Calculated properties

Rb4SeTe (R-3m), -2.4% biaxial strain parallel to (11-20) / r2SCAN / V/N 46.5 Å^3/atom
In4HgSeTe2 (P2/m) / PET-MAD-S 1.6 (machine-learned potential) / V/N 28.2 Å^3/atom